{"compound": "NbMoO5", "space_group": "Pmma", "method": "PET-MAD-S 1.6 (machine-learned potential)", "volume [Å³/atom]": 12.4}
{"compound": "ordered Pb₂SnS₁.₅Te₁.₅", "space_group": "P3m1, No. 156", "method": "r2SCAN", "theoretical smallest direct gap [eV]": 0.478}